Simulation summary

Task: estimate the r2SCAN result for Tc2MoBa3O9 (P63/mmc).
Answer: net magnetization 0.00 μ_B/atom

Task: estimate the r²SCAN+U+rVV10 result for FeCuRb2Cl6 (Fm-3m).
Answer: density 3.57 g/cm³ and energy above the convex hull of competing phases 26 meV/atom

Q: What does r2SCAN give for Y7B (Pmmn)?
A: The density is 4.42 g/cm³, the energy above the convex hull of competing phases is 16 meV/atom, the cohesive energy E_c is 4.48 eV per atom and the DOS at E_F is 0.78 per eV per atom.

Q: What does r2SCAN give for Mn4NbTi (P63mc)?
A: The compression modulus is 84 GPa.